Computed values

Task: estimate the RPBE//rev-vdW-DF2 result for the reaction 2 RuCl4(g) + 11 AlH(CH3)2(g) → Ru2Al3(s) + 8 AlH(CH3)Cl(g) + 3/2 H2(g) + 14 CH3(g) (remark: this method missed its lab check, putting depositions too far uphill).
Answer: reaction energy (electronic) 6.48 eV, reaction free energy ΔG(T = 200 °C, p_i = 1 bar for each gas) -0.83 eV, reaction free energy ΔG(T = 300 °C, p_i = 1 bar for each gas) -2.14 eV and reaction free energy ΔG(T = 400 °C, p_i = 1 bar for each gas) -3.43 eV

Task: estimate the HSE06 on r²SCAN geometries result for a Zn atom (bonded to 4 O at 1.92 to 2.11 Å) in amorphous In-Zn oxide (In:Zn = 1:5) (defect-free, quenched sample 5) (remark: such values missed their lab check; a learned potential made the glass).
Answer: C_Q(⁶⁷Zn) -24.7 MHz